Computed values

- La2MgGe2 [P4/mbm, #127]: DFT-r2SCAN colour parameter L* 77, a* value -1, CIELAB b* (+ yellow, − blue) 1, metric chroma C*_ab 1
- alpha-dicobalt silicide: DFT-r2SCAN colour parameter L* 79, a* value 0.00, CIELAB b* (+ yellow, − blue) 5, metric chroma C*_ab 5
- HfNb6Mo2 [C2/m, #12]: DFT-r2SCAN colour parameter L* 80, a* value 1, CIELAB b* (+ yellow, − blue) 0.00, metric chroma C*_ab 1
- Y2SeS [R3m]: DFT-r2SCAN colour parameter L* 80, a* value -1, CIELAB b* (+ yellow, − blue) 37, metric chroma C*_ab 37
- ZrNi4Cu [F-43m]: DFT-r2SCAN colour parameter L* 83, a* value 3, CIELAB b* (+ yellow, − blue) 10, metric chroma C*_ab 10
- PdPt5 [P4/mmm, #123]: DFT-r2SCAN colour parameter L* 90, a* value 0.00, CIELAB b* (+ yellow, − blue) 4, metric chroma C*_ab 4
- antifluorite Be2B [Fm-3m]: DFT-r2SCAN colour parameter L* 98, a* value 0.00, CIELAB b* (+ yellow, − blue) 0.00, metric chroma C*_ab 0.00
- Zn2Ga2Bi [I4/mmm]: DFT-r2SCAN colour parameter L* 94, a* value 0.00, CIELAB b* (+ yellow, − blue) 0.00, metric chroma C*_ab 1
- V3Fe [Fm-3m, #225]: DFT-r2SCAN colour parameter L* 84, a* value -4, CIELAB b* (+ yellow, − blue) 4, metric chroma C*_ab 6
- Hg2Cd [I4/mmm, #139]: DFT-r2SCAN colour parameter L* 89, a* value 1, CIELAB b* (+ yellow, − blue) 9, metric chroma C*_ab 9
- MoCoNi2 [I-4m2]: DFT-r2SCAN colour parameter L* 84, a* value 1, CIELAB b* (+ yellow, − blue) -4, metric chroma C*_ab 4
- Sn4Bi2Sb [R-3m, #166]: r2SCAN+rVV10 colour parameter L* 96, a* value 0.00, CIELAB b* (+ yellow, − blue) 0.00, metric chroma C*_ab 0.00
- Rh4Ir [I4/m, #87]: DFT-r2SCAN colour parameter L* 92, a* value -1, CIELAB b* (+ yellow, − blue) 3, metric chroma C*_ab 3
- Sc5PtAu2 [Pbam, #55]: DFT-r2SCAN colour parameter L* 74, a* value 3, CIELAB b* (+ yellow, − blue) 6, metric chroma C*_ab 7
- Ba2SrCaAu [P4/mmm, #123]: DFT-r2SCAN colour parameter L* 81, a* value 5, CIELAB b* (+ yellow, − blue) 7, metric chroma C*_ab 9
- La4Bi2AsSe [P2/m, #10]: r2SCAN+rVV10 colour parameter L* 65, a* value -2, CIELAB b* (+ yellow, − blue) -3, metric chroma C*_ab 4